Computed values

1. Ag2IBr (space group P4/mmm): PET-OMat-S (machine-learned potential) V/N 27.1 Å³/atom
2. ScNbSn2 (space group Pmn21): DFT (PBE) V/N 22.0 Å³/atom